First-principles data

| Compound | Space group | Case | Method | Remark | Result |
|---|---|---|---|---|---|
| calcium magnesium arsenide (Ca2MgAs2) | #36 | holes in the valence band | r²SCAN + SOC | - | thermoelectric power at 300 K and a carrier density of 1e+18 cm⁻³ 480 μV K⁻¹; thermoelectric power at 300 K and a carrier density of 1e+19 cm⁻³ 288 μV K⁻¹; thermoelectric power at 300 K and a carrier density of 1e+20 cm⁻³ 131 μV K⁻¹; thermoelectric power at 300 K and a carrier density of 1e+21 cm⁻³ 48 μV K⁻¹ |
| lithium barium magnesium germanide (Li2BaMg2Ge2) | #166 | n-type conduction | HSE06 + SOC | - | thermoelectric power at 300 K and a carrier density of 1e+18 cm⁻³ -57 μV K⁻¹; thermoelectric power at 300 K and a carrier density of 1e+19 cm⁻³ -69 μV K⁻¹; thermoelectric power at 300 K and a carrier density of 1e+20 cm⁻³ -93 μV K⁻¹; thermoelectric power at 300 K and a carrier density of 1e+21 cm⁻³ -27 μV K⁻¹ |
| bismuth tantalate | #30 | holes in the valence band | r²SCAN + SOC | - | thermoelectric power at 300 K and a carrier density of 1e+18 cm⁻³ 652 μV K⁻¹; thermoelectric power at 300 K and a carrier density of 1e+19 cm⁻³ 455 μV K⁻¹; thermoelectric power at 300 K and a carrier density of 1e+20 cm⁻³ 267 μV K⁻¹; thermoelectric power at 300 K and a carrier density of 1e+21 cm⁻³ 123 μV K⁻¹ |
| AgP3O8 | #12 | holes in the valence band | r²SCAN + SOC | The holes are so heavy that they may hop rather than move in bands, which the calculation assumes | thermoelectric power at 300 K and a carrier density of 1e+18 cm⁻³ 819 μV K⁻¹; thermoelectric power at 300 K and a carrier density of 1e+19 cm⁻³ 621 μV K⁻¹; thermoelectric power at 300 K and a carrier density of 1e+20 cm⁻³ 422 μV K⁻¹; thermoelectric power at 300 K and a carrier density of 1e+21 cm⁻³ 223 μV K⁻¹ |
| half-Heusler CuMgSb | #216 | holes in the valence band | r²SCAN + SOC | The undoped crystal's own electrons and holes change the coefficient by 10 μV/K or more up to 10²¹ per cm³ at 300 K, up to 10²¹ at 600 K and up to 10²¹ at 900 K, and the second set's often at heavier doping and lower temperature too. Those values hang on the overlap, and on giving electrons and holes the same relaxation time. r2SCAN can close a real gap. HSE06 gives these bands no gap | thermoelectric power at 300 K and a carrier density of 1e+18 cm⁻³ 0 μV K⁻¹; thermoelectric power at 300 K and a carrier density of 1e+19 cm⁻³ 0 μV K⁻¹; thermoelectric power at 300 K and a carrier density of 1e+20 cm⁻³ 1 μV K⁻¹; thermoelectric power at 300 K and a carrier density of 1e+21 cm⁻³ 11 μV K⁻¹ |
| SnCdAsP | #9 | holes in the valence band | r²SCAN + SOC | The undoped crystal's own electrons and holes change the coefficient by 10 μV/K or more up to 10¹⁸ per cm³ at 600 K and up to 10¹⁹ at 900 K, and the second set's often at heavier doping and lower temperature too. Those values, of which some even have their sign reversed, hang on the gap, and on giving electrons and holes the same relaxation time. r2SCAN usually makes a gap too narrow. HSE06 gives these bands a gap of 0.74 eV | thermoelectric power at 300 K and a carrier density of 1e+18 cm⁻³ 392 μV K⁻¹; thermoelectric power at 300 K and a carrier density of 1e+19 cm⁻³ 226 μV K⁻¹; thermoelectric power at 300 K and a carrier density of 1e+20 cm⁻³ 115 μV K⁻¹; thermoelectric power at 300 K and a carrier density of 1e+21 cm⁻³ 45 μV K⁻¹ |
| AuAsTe | #29 | holes in the valence band | HSE06 + SOC | - | thermoelectric power at 300 K and a carrier density of 1e+18 cm⁻³ 530 μV K⁻¹; thermoelectric power at 300 K and a carrier density of 1e+19 cm⁻³ 336 μV K⁻¹; thermoelectric power at 300 K and a carrier density of 1e+20 cm⁻³ 163 μV K⁻¹; thermoelectric power at 300 K and a carrier density of 1e+21 cm⁻³ 48 μV K⁻¹ |
| Hf2TiNi2Pd2As4 | Pm | electrons | r²SCAN + SOC | The undoped crystal's own electrons and holes change the coefficient by 10 μV/K or more up to 10²⁰ per cm³ at 300 K, up to 10²¹ at 600 K and up to 10²¹ at 900 K, and the second set's often at heavier doping and lower temperature too. Those values hang on the overlap, and on giving electrons and holes the same relaxation time. r2SCAN can close a real gap. HSE06 gives these bands no gap | thermoelectric power at 300 K and a carrier density of 1e+18 cm⁻³ 0 μV K⁻¹; thermoelectric power at 300 K and a carrier density of 1e+19 cm⁻³ -1 μV K⁻¹; thermoelectric power at 300 K and a carrier density of 1e+20 cm⁻³ -11 μV K⁻¹; thermoelectric power at 300 K and a carrier density of 1e+21 cm⁻³ -55 μV K⁻¹ |
| AlMoB MAB phase | - | holes in the valence band | HSE06 + SOC | - | thermoelectric power at 300 K and a carrier density of 1e+18 cm⁻³ -11 μV K⁻¹; thermoelectric power at 300 K and a carrier density of 1e+19 cm⁻³ -12 μV K⁻¹; thermoelectric power at 300 K and a carrier density of 1e+20 cm⁻³ -12 μV K⁻¹; thermoelectric power at 300 K and a carrier density of 1e+21 cm⁻³ -16 μV K⁻¹ |
| calcium zinc oxide (Ca3ZnO4) | #31 | n-type conduction | HSE06 + SOC | - | thermoelectric power at 300 K and a carrier density of 1e+18 cm⁻³ -382 μV K⁻¹; thermoelectric power at 300 K and a carrier density of 1e+19 cm⁻³ -193 μV K⁻¹; thermoelectric power at 300 K and a carrier density of 1e+20 cm⁻³ -59 μV K⁻¹ |
| ordered W0.75Mo0.25Te0.5Se1.5 | #187 | n-type conduction | HSE06 + SOC | - | thermoelectric power at 300 K and a carrier density of 1e+18 cm⁻³ -596 μV K⁻¹; thermoelectric power at 300 K and a carrier density of 1e+19 cm⁻³ -399 μV K⁻¹; thermoelectric power at 300 K and a carrier density of 1e+20 cm⁻³ -209 μV K⁻¹; thermoelectric power at 300 K and a carrier density of 1e+21 cm⁻³ -51 μV K⁻¹ |
| clinoenstatite (MgSiO3) | P21/c | holes | r²SCAN + SOC | The holes are so heavy that they may hop rather than move in bands, which the calculation assumes | thermoelectric power at 300 K and a carrier density of 1e+18 cm⁻³ 706 μV K⁻¹; thermoelectric power at 300 K and a carrier density of 1e+19 cm⁻³ 508 μV K⁻¹; thermoelectric power at 300 K and a carrier density of 1e+20 cm⁻³ 311 μV K⁻¹; thermoelectric power at 300 K and a carrier density of 1e+21 cm⁻³ 124 μV K⁻¹ |
| barium strontium gold antimonide (BaSrAuSb) | #216 | n-type conduction | HSE06 + SOC | - | thermoelectric power at 300 K and a carrier density of 1e+18 cm⁻³ -490 μV K⁻¹; thermoelectric power at 300 K and a carrier density of 1e+19 cm⁻³ -294 μV K⁻¹; thermoelectric power at 300 K and a carrier density of 1e+20 cm⁻³ -122 μV K⁻¹; thermoelectric power at 300 K and a carrier density of 1e+21 cm⁻³ -47 μV K⁻¹ |
| scandium rhodium carbide (ScRh3C) | #221 | holes in the valence band | HSE06 + SOC | - | thermoelectric power at 300 K and a carrier density of 1e+18 cm⁻³ -3 μV K⁻¹; thermoelectric power at 300 K and a carrier density of 1e+19 cm⁻³ 2 μV K⁻¹; thermoelectric power at 300 K and a carrier density of 1e+20 cm⁻³ 52 μV K⁻¹; thermoelectric power at 300 K and a carrier density of 1e+21 cm⁻³ 54 μV K⁻¹ |
| potassium neodymium telluride (KNdTe2) | #166 | holes in the valence band | HSE | - | thermoelectric power at 300 K and a carrier density of 1e+18 cm⁻³ 494 μV K⁻¹; thermoelectric power at 300 K and a carrier density of 1e+19 cm⁻³ 299 μV K⁻¹; thermoelectric power at 300 K and a carrier density of 1e+20 cm⁻³ 128 μV K⁻¹; thermoelectric power at 300 K and a carrier density of 1e+21 cm⁻³ 29 μV K⁻¹ |
| Ca3C3Se | #187 | holes in the valence band | HSE06 + SOC | - | thermoelectric power at 300 K and a carrier density of 1e+18 cm⁻³ 477 μV K⁻¹; thermoelectric power at 300 K and a carrier density of 1e+19 cm⁻³ 286 μV K⁻¹; thermoelectric power at 300 K and a carrier density of 1e+20 cm⁻³ 134 μV K⁻¹; thermoelectric power at 300 K and a carrier density of 1e+21 cm⁻³ 38 μV K⁻¹ |